First-principles data

Calculations on a freestanding anatase-phase (I41/amd) TiO₂ nanosheet with (112) faces and 4 cation layers (clean surface) with LDA on r2SCAN+rVV10 geometries (remark: not checked against measurements; these methods wrongly put other TiO2 phases below rutile) yield a formation energy from the bulk rutile polymorph (P42/mnm) of 454.6 meV per cation and a parent-crystal energy referenced to the bulk P42/mnm rutile phase of -35.8 meV per cation.